First-principles data

RPBE//r²SCAN+rVV10 predicts that the reaction Si4H10(g) → Si2H5* + Si2H5* (dissociative adsorption; the two halves go to facing atoms of two dimer rows) at whichever two nearby dimer atoms give the lowest path (bare Si and bare Si) on bare Si(001)-2×1 surface (surface cell area 2.36 nm²) (remark: r2SCAN+rVV10 missed its lab check on barriers; a lower path may exist; a state with two lone dangling bonds may have a lower, spin-polarized form) has an activation barrier (from the adsorbed state) of 0.57 eV, a transition-state energy (relative to the separated reactants) of 0.75 eV, a reverse barrier of 1.83 eV and an overall barrier (largest rise from any state to a later one) of 0.75 eV.
r²SCAN+rVV10 gives the etch step *WOF + *F → WOF2(g) (the W is an adatom, and takes F from the terrace) on W(110) whose terrace holds 3.5 F atoms per nm² (surface unit cell of 1.13 nm²) (remark: not checked against measurements) an activation barrier of 0.73 eV and a reverse barrier (from the adsorbed products) of 0.18 eV.
HSE06-D3(BJ)//r²SCAN+rVV10 with a CCSD(T) cluster correction gives the etch step (*O)3Sn(OH) + HF(g) + H2O(g) → (*O)3SnF + H2O(g) + H2O(g) (HF replacing OH, with H2O as the proton's relay; Sn in place of the reacting Si atom) on α-cristobalite SiO2(101) with 4.9 single silanols per nm² (1.63 nm² cell) (remark: r2SCAN+rVV10 missed its lab check on barriers; a barrierless path may exist; a higher saddle may lie on the way; a lower adsorbed state, with the proton already passed, may exist; the saddle covers only a later part of the step) an activation barrier (from the adsorbed state) of 0.18 eV and an overall barrier (largest rise from any state to a later one, desorption included) of 1.33 eV.
r²SCAN+rVV10 predicts that the reaction CH3* + H* → CH4(g) (recombinative desorption) at the two atoms of the upper terrace's last dimer (Si-CH3 and Ge-H) on otherwise H-covered Si(001)-2×1 with rebonded SB steps (4.73 nm² cell) (remark: this method missed its lab check on barriers) has an activation barrier of 2.51 eV and a reverse barrier (from the adsorbed products) of 1.11 eV.